DFT results

When a Zn atom (neighbours O at 1.81, 1.82 and 2.05 Å; nearest metal Ga at 2.94 Å; 2.38 Å from the defect) at an O vacancy (charge +1; the missing O was bonded to 2 Ga and 1 Zn; nearest metals Ga at 1.8 Å, Ga at 1.8 Å, Zn at 2.4 Å, Ga at 3.9 Å and In at 3.9 Å) in amorphous InGaZnO4 is calculated with DFT (r2SCAN) (remark: not checked against measurements; a learned potential made the glass; the isotropic part lacks core polarization; this form is never the stable one in HSE06), the isotropic ⁶⁷Zn hyperfine coupling constant is -8.0 MHz, the smallest-magnitude principal component of the zinc-67 hyperfine interaction is -4.9 MHz, the zinc-67 principal hyperfine parameter A of intermediate magnitude is -8.4 MHz and the zinc-67 principal hyperfine parameter A of largest magnitude is -10.6 MHz.
When a Zn atom (neighbours O at 1.94, 1.94 and 2.00 Å; nearest metal Ga at 2.96 Å; 1.93 Å from the defect) at an O vacancy (charge +1; the missing O was bonded to 1 Ga and 2 Zn; nearest metals Ga at 1.8 Å, Zn at 1.9 Å, Zn at 2.6 Å, Zn at 2.8 Å and Zn at 2.9 Å) in amorphous Ga-Zn-O with Ga:Zn = 1:5 is calculated with LAK on r2SCAN geometries (remark: not checked against measurements; a learned potential made the glass; the isotropic part lacks core polarization; this form is never the stable one in HSE06), the isotropic ⁶⁷Zn hyperfine coupling constant is 63.9 MHz, the smallest-magnitude principal component of the zinc-67 hyperfine interaction is 55.1 MHz, the zinc-67 principal hyperfine parameter A of intermediate magnitude is 58.4 MHz and the zinc-67 principal hyperfine parameter A of largest magnitude is 78.3 MHz.